First-principles data

Formula  Case  Method  Remark  In 3d5/2 CLS relative to the substrate component [eV]
hydroxylated cubic bixbyite In2O3(111) (3.4 bridging OH/nm²)  surface In atom (bonded to 5 O, and to S of the adsorbate; 1.4 Å below the adsorbate-free surface's top heavy atom; one of 2 alike) beside the adsorbed product of the step OH* + H2S → SH* + H2O, coverage 0.56 per nm²  PBEsol ΔSCF on r2SCAN+rVV10 geometries  its lab check passed, but had no case like this; the product may have lower forms  0.20
clean InP(110)  surface In atom (bonded to 3 P, and to O of the adsorbate; 2.5 Å below the adsorbate-free surface's top heavy atom) beside intact adsorbed O2, coverage 0.68 per nm²  HSE06 ΔSCF on r2SCAN+rVV10 geometries  its lab check passed, but had no case like this; a bond of the surface opens  0.18